bare NiAl(110), surface Al atom (bonded to 6 Ni and 4 Al, and to C of the adsorbate; level with the adsorbate-free surface's top heavy atom) beside reacted InMe3 (split into C2H6In (on Al and Ni) and CH3 (on Al and Ni)), coverage 1.08 per nm² by r2SCAN ΔSCF on r2SCAN+rVV10 geometries (remark: its lab check passed, but had no case like this; its calibration, in a metal, may not carry over; other products may be lower) -> Al 2p3/2 binding energy (referenced to the Fermi level, calibrated to one measured line) 72.67 eV